We ran HSE06 on MnH2 (I4/mmm) (remark: not the ground state; doubtful: differences from other cells or methods may come from unequal k-meshes, smearings or other settings) and found that its largest atomic spin magnetic moment is 3.153 μB.
We ran HSEsol on Mn<sub>2</sub>Co<sub>3</sub>NiAu<sub>2</sub>N (Fmm2) and found that its largest atomic spin magnetic moment is 3.665 μB.